First-principles data

Formula & Symmetry & Case & Method & Result \\
\hline
LiFeP & No. 129 & - & PBEsol & average DOS within approximately ±0.4 eV of the Fermi level 0.501 states/eV per atom \\
TaWS2Se2 & No. 156 & vanadium at the tantalum position, 1/4 substitution & PBE+D3(BJ) & average DOS within approximately ±0.4 eV of the Fermi level 0.327 states/eV per atom; spin polarization near E_F -5.05 %; total spin magnetic moment of the cell 1.664 μ_B; max. atomic spin moment m_s 0.955 μ_B \\